In-Ga-O in the amorphous phase (In:Ga at. ratio 1:2), O atom (bonded to 2 In and 1 Ga; to 1 In and 2 Ga without the defect; 2.71 Å from the defect) at interstitial H (charge -1; as a hydroxyl; nearest metals Ga at 2.3 Å, Ga at 2.5 Å, Ga at 2.5 Å, Ga at 2.6 Å and In at 3.0 Å)
functional: HSE06 on r²SCAN geometries
remark: such values missed their lab check; a learned potential made the glass; metals trap two of the electrons, and in HSE06 such forms are almost never as stable as charge +1; includes a lasting rearrangement of the glass
nuclear quadrupole coupling constant C_Q of ¹⁷O: 5.30 MHz

amorphous In-Zn oxide (In:Zn = 5:1), O atom (bonded to 4 In; 2.90 Å from the defect) at interstitial H (charge -1; as H on metal; nearest metals In at 1.9 Å, In at 1.9 Å, In at 3.1 Å, In at 3.3 Å and Zn at 3.4 Å)
functional: LAK on r²SCAN geometries
remark: such values missed their lab check; a learned potential made the glass; usually not the lowest form at this charge
nuclear quadrupole coupling constant C_Q of ¹⁷O: 1.90 MHz

Ga-Zn-O in the amorphous phase (Ga:Zn at. ratio 1:5), O atom (bonded to 2 Ga and 1 Zn; 2.73 Å from the defect) at interstitial H (charge -1; as a hydroxyl; nearest metals Zn at 2.4 Å, Zn at 2.4 Å, Zn at 2.5 Å, Ga at 2.6 Å and Zn at 2.8 Å)
functional: HSE06 on r²SCAN geometries
remark: such values missed their lab check; a learned potential made the glass; metals trap two of the electrons, and in HSE06 such forms are almost never as stable as charge +1
nuclear quadrupole coupling constant C_Q of ¹⁷O: 5.40 MHz

amorphous Ga2O3, O atom (bonded to 3 Ga; 3.12 Å from the defect) (the higher in coupling of 2 such) at an O vacancy (charge +2; the missing O was bonded to 3 Ga; nearest metals Ga at 1.7 Å, Ga at 2.0 Å, Ga at 2.8 Å, Ga at 3.3 Å and Ga at 3.3 Å)
functional: LAK on r²SCAN geometries
remark: such values missed their lab check; a learned potential made the glass; includes a lasting rearrangement of the glass
nuclear quadrupole coupling constant C_Q of ¹⁷O: 5.92 MHz

In-Ga-Zn oxide (amorphous, 2:1:3 metal atomic ratio), O atom (bonded to 3 In; 3.64 Å from the defect) at interstitial H (charge -1; as a hydroxyl; nearest metals Ga at 2.3 Å, In at 2.7 Å, Zn at 2.7 Å, In at 2.9 Å and In at 3.0 Å)
functional: HSE06 on r²SCAN geometries
remark: such values missed their lab check; a learned potential made the glass; the structure isn't a minimum in HSE06; it may ionize in a larger cell; metals trap two of the electrons, and in HSE06 such forms are almost never as stable as charge +1; the sign means little, as η is near 1
nuclear quadrupole coupling constant C_Q of ¹⁷O: -4.57 MHz

In-Zn-O in the amorphous phase (In:Zn at. ratio 1:2), O atom (bonded to 4 In; 2.95 Å from the defect) at an O vacancy (charge +2; the missing O was bonded to 2 In and 2 Zn; nearest metals Zn at 1.7 Å, In at 2.2 Å, In at 2.3 Å, Zn at 2.9 Å and Zn at 3.2 Å)
functional: LAK on r²SCAN geometries
remark: such values missed their lab check; a learned potential made the glass
nuclear quadrupole coupling constant C_Q of ¹⁷O: 1.60 MHz

amorphous In-Ga-Zn oxide (In:Ga:Zn = 1:3:6), O atom (bonded to 2 Ga and 1 Zn; 1.76 Å from the defect) at interstitial H (charge -1; as a hydroxyl; nearest metals Zn at 2.4 Å, Ga at 2.4 Å, Zn at 2.5 Å, Zn at 2.6 Å and Ga at 2.6 Å)
functional: HSE06 on r²SCAN geometries
remark: such values missed their lab check; a learned potential made the glass; metals trap two of the electrons, and in HSE06 such forms are almost never as stable as charge +1; includes a lasting rearrangement of the glass
nuclear quadrupole coupling constant C_Q of ¹⁷O: 5.08 MHz

In-Ga-O in the amorphous phase (In:Ga at. ratio 1:5), O atom (bonded to 3 Ga; to 1 In and 2 Ga without the defect; 3.76 Å from the defect) at an O vacancy with two H 4.0 and 5.8 Å away (charge +2; as one H on metal and a hydroxyl; the missing O was bonded to 3 Ga; the metals nearest to the vacant site are Ga at 2.1 Å, Ga at 2.2 Å, Ga at 2.6 Å, Ga at 2.8 Å and Ga at 3.0 Å)
functional: HSE06 on r²SCAN geometries
remark: such values missed their lab check; a learned potential made the glass; includes a lasting rearrangement of the glass
nuclear quadrupole coupling constant C_Q of ¹⁷O: 6.06 MHz

amorphous InGaZnO4, O atom (bonded to 2 In, 1 Ga and 1 Zn; 3.26 Å from the defect) at an O vacancy with one H 2.2 Å away (charge -1; as H on metal; the missing O was bonded to 1 In, 1 Ga and 1 Zn; the metals nearest to the vacant site are In at 1.6 Å, Ga at 1.7 Å, Zn at 2.5 Å, Zn at 2.7 Å and Ga at 3.7 Å)
functional: r²SCAN
remark: such values missed their lab check; a learned potential made the glass; metals trap two of the electrons, and in HSE06 such forms are almost never as stable as charge +1
nuclear quadrupole coupling constant C_Q of ¹⁷O: 3.76 MHz
EFG asymmetry parameter η: 0.68

In-Ga-Zn oxide (amorphous, 1:4:1 metal atomic ratio), O atom (bonded to 1 In, 1 Ga and 1 Zn at 1.80 to 2.09 Å), defect-free quenched configuration #5
functional: r²SCAN
remark: such values missed their lab check; a learned potential made the glass
nuclear quadrupole coupling constant C_Q of ¹⁷O: 5.26 MHz
EFG asymmetry parameter η: 0.56

amorphous In2O3, O atom (bonded to 4 In; 2.34 Å from the defect) at interstitial H (charge -1; as a hydroxyl; nearest metals In at 2.6 Å, In at 2.7 Å, In at 2.8 Å, In at 2.8 Å and In at 2.9 Å)
functional: LAK on r²SCAN geometries
remark: such values missed their lab check; a learned potential made the glass; metals trap two of the electrons, and in HSE06 such forms are almost never as stable as charge +1; includes a lasting rearrangement of the glass
nuclear quadrupole coupling constant C_Q of ¹⁷O: 1.74 MHz

In-Ga-Zn oxide (amorphous, 3:2:1 metal atomic ratio), O atom (bonded to 2 In and 1 Zn; to 2 In, 1 Ga and 1 Zn without the defect; 3.29 Å from the defect) at interstitial H (charge -1; as a hydroxyl; nearest metals Ga at 2.5 Å, In at 2.6 Å, Zn at 2.6 Å, Zn at 3.0 Å and In at 3.1 Å)
functional: LAK on r²SCAN geometries
remark: such values missed their lab check; a learned potential made the glass; it may ionize in a larger cell; metals trap two of the electrons, and in HSE06 such forms are almost never as stable as charge +1; includes a lasting rearrangement of the glass
nuclear quadrupole coupling constant C_Q of ¹⁷O: 3.41 MHz

In-Ga-Zn oxide (amorphous, 1:2:1 metal atomic ratio), O atom (neighbours Ga at 1.82 Å (which has 4 O), Ga at 1.88 Å (4 O), Zn at 2.03 Å (5 O); 3.13 Å from the defect) at an O vacancy (charge 0; the missing O was bonded to 2 Ga and 1 Zn; nearest metals Ga at 1.6 Å, Ga at 1.9 Å, Zn at 2.6 Å, Ga at 3.0 Å and Ga at 3.1 Å)
functional: LAK on r²SCAN geometries
remark: such values missed their lab check; a learned potential made the glass
nuclear quadrupole coupling constant C_Q of ¹⁷O: 5.60 MHz
EFG asymmetry parameter η: 0.08

In-Zn-O in the amorphous phase (In:Zn at. ratio 1:1), O atom (bonded to 1 In and 3 Zn; 3.20 Å from the defect) at an O vacancy holding two H (charge +2; as one H on metal and a hydroxyl; the missing O was bonded to 3 In and 1 Zn; nearest metals Zn at 1.8 Å, In at 2.2 Å, In at 2.3 Å, In at 2.8 Å and In at 3.0 Å)
functional: r²SCAN
remark: such values missed their lab check; a learned potential made the glass
nuclear quadrupole coupling constant C_Q of ¹⁷O: -1.33 MHz
EFG asymmetry parameter η: 0.21

Ga-Zn-O in the amorphous phase (Ga:Zn at. ratio 5:1), O atom (bonded to 3 Ga and 1 Zn; to 3 Ga without the defect; 3.50 Å from the defect) at an O vacancy holding one H (charge +1; as H on metal; the missing O was bonded to 3 Ga; nearest metals Ga at 1.6 Å, Ga at 2.0 Å, Ga at 3.0 Å, Ga at 3.1 Å and Zn at 3.3 Å)
functional: LAK on r²SCAN geometries
remark: such values missed their lab check; a learned potential made the glass; includes a lasting rearrangement of the glass
nuclear quadrupole coupling constant C_Q of ¹⁷O: 3.73 MHz

In-Ga-Zn oxide (amorphous, 3:1:1 metal atomic ratio), O atom (bonded to 3 In and 1 Ga at 2.02 to 2.58 Å), defect-free quenched configuration #8
functional: HSE06 on r²SCAN geometries
remark: such values missed their lab check; a learned potential made the glass
nuclear quadrupole coupling constant C_Q of ¹⁷O: 4.26 MHz

In-Ga-Zn oxide (amorphous, 10:1:1 metal atomic ratio), O atom (of a hydroxyl; neighbours In at 2.17 Å (which has 6 O), Ga at 2.28 Å (6 O), In at 2.35 Å (5 O); H at 0.979 Å; 0.98 Å from the defect) at interstitial H (charge -1; as a hydroxyl; nearest metals In at 2.5 Å, In at 2.7 Å, In at 2.8 Å, Ga at 2.8 Å and Ga at 2.9 Å)
functional: HSE06 on r²SCAN geometries
remark: such values missed their lab check; a learned potential made the glass; it may ionize in a larger cell; metals trap two of the electrons, and in HSE06 such forms are almost never as stable as charge +1
nuclear quadrupole coupling constant C_Q of ¹⁷O: -5.39 MHz
EFG asymmetry parameter η: 0.86

In-Zn-O in the amorphous phase (In:Zn at. ratio 2:1), O atom (bonded to 3 In; 2.77 Å from the defect) at an O vacancy (charge +2; the missing O was bonded to 2 In and 1 Zn; nearest metals In at 2.4 Å, Zn at 2.6 Å, In at 2.8 Å, In at 3.0 Å and In at 3.1 Å)
functional: LAK on r²SCAN geometries
remark: such values missed their lab check; a learned potential made the glass
nuclear quadrupole coupling constant C_Q of ¹⁷O: 2.64 MHz

In-Ga-Zn oxide (amorphous, 1:3:2 metal atomic ratio), O atom (bonded to 2 Ga and 2 Zn; 3.13 Å from the defect) at interstitial H (charge -1; as a hydroxyl; nearest metals Zn at 2.4 Å, Ga at 2.4 Å, In at 2.7 Å, Zn at 2.8 Å and Zn at 2.8 Å)
functional: r²SCAN
remark: such values missed their lab check; a learned potential made the glass; metals trap two of the electrons, and in HSE06 such forms are almost never as stable as charge +1
nuclear quadrupole coupling constant C_Q of ¹⁷O: -3.16 MHz
EFG asymmetry parameter η: 0.88

amorphous In-Ga-Zn oxide (In:Ga:Zn = 3:1:2), O atom (bonded to 2 In, 1 Ga and 1 Zn; 3.91 Å from the defect) at interstitial H (charge +1; as a hydroxyl; nearest metals Zn at 2.4 Å, Zn at 2.5 Å, Zn at 2.7 Å, Zn at 2.8 Å and Ga at 3.1 Å)
functional: LAK on r²SCAN geometries
remark: such values missed their lab check; a learned potential made the glass; the sign means little, as η is near 1
nuclear quadrupole coupling constant C_Q of ¹⁷O: -2.96 MHz

Ga-Zn-O in the amorphous phase (Ga:Zn at. ratio 1:2), O atom (bonded to 2 Ga and 2 Zn at 1.87 to 2.28 Å), defect-free quenched configuration #6
functional: r²SCAN
remark: such values missed their lab check; a learned potential made the glass
nuclear quadrupole coupling constant C_Q of ¹⁷O: -4.66 MHz
EFG asymmetry parameter η: 0.75

Ga-Zn-O in the amorphous phase (Ga:Zn at. ratio 2:1), O atom (bonded to 1 Ga and 3 Zn; 3.09 Å from the defect) at an O vacancy with one H 2.2 Å away (charge -1; as H on metal; the missing O was bonded to 2 Ga and 1 Zn; the metals nearest to the vacant site are Ga at 1.2 Å, Zn at 1.9 Å, Ga at 2.4 Å, Ga at 2.7 Å and Zn at 3.1 Å)
functional: LAK on r²SCAN geometries
remark: such values missed their lab check; a learned potential made the glass; metals trap two of the electrons
nuclear quadrupole coupling constant C_Q of ¹⁷O: -1.68 MHz

Ga-Zn-O in the amorphous phase (Ga:Zn at. ratio 1:1), O atom (bonded to 1 Ga and 2 Zn at 1.79 to 1.99 Å), defect-free quenched configuration #4
functional: r²SCAN
remark: such values missed their lab check; a learned potential made the glass; the sign means little, as η is near 1
nuclear quadrupole coupling constant C_Q of ¹⁷O: 5.12 MHz
EFG asymmetry parameter η: 0.95

In-Ga-O in the amorphous phase (In:Ga at. ratio 1:1), O atom (bonded to 1 In and 2 Ga; 2.52 Å from the defect) at an O vacancy (charge +2; the missing O was bonded to 1 In and 2 Ga; nearest metals Ga at 2.2 Å, Ga at 2.3 Å, In at 2.5 Å, Ga at 2.8 Å and Ga at 3.6 Å)
functional: r²SCAN
remark: such values missed their lab check; a learned potential made the glass
nuclear quadrupole coupling constant C_Q of ¹⁷O: 6.57 MHz
EFG asymmetry parameter η: 0.61

In-Zn-O in the amorphous phase (In:Zn at. ratio 1:5), O atom (bonded to 1 In and 3 Zn at 1.89 to 2.16 Å), defect-free quenched configuration #4
functional: r²SCAN
remark: such values missed their lab check; a learned potential made the glass
nuclear quadrupole coupling constant C_Q of ¹⁷O: 2.24 MHz
EFG asymmetry parameter η: 0.42

amorphous In-Ga oxide (In:Ga = 2:1), O atom (bonded to 3 In and 1 Ga; 3.25 Å from the defect) at interstitial H (charge -1; as a hydroxyl; nearest metals In at 2.6 Å, In at 2.8 Å, In at 2.8 Å, In at 2.8 Å and Ga at 2.8 Å)
functional: HSE06 on r²SCAN geometries
remark: such values missed their lab check; a learned potential made the glass; metals trap two of the electrons, and in HSE06 such forms are almost never as stable as charge +1; includes a lasting rearrangement of the glass
nuclear quadrupole coupling constant C_Q of ¹⁷O: -2.06 MHz

In-Ga-Zn oxide (amorphous, 2:3:1 metal atomic ratio), O atom (bonded to 2 In, 1 Ga and 1 Zn; 3.01 Å from the defect) at interstitial H (charge +1; as a hydroxyl; nearest metals Ga at 2.5 Å, In at 2.6 Å, In at 2.8 Å, In at 2.8 Å and In at 3.1 Å)
functional: LAK on r²SCAN geometries
remark: such values missed their lab check; a learned potential made the glass
nuclear quadrupole coupling constant C_Q of ¹⁷O: 2.67 MHz

In-Ga-Zn oxide (amorphous, 2:1:2 metal atomic ratio), O atom (bonded to 3 In; 3.01 Å from the defect) at interstitial H (charge -1; as H on metal; nearest metals Zn at 1.6 Å, Ga at 1.8 Å, In at 2.8 Å, In at 3.1 Å and In at 3.3 Å)
functional: LAK on r²SCAN geometries
remark: such values missed their lab check; a learned potential made the glass; usually not the lowest form at this charge
nuclear quadrupole coupling constant C_Q of ¹⁷O: 3.67 MHz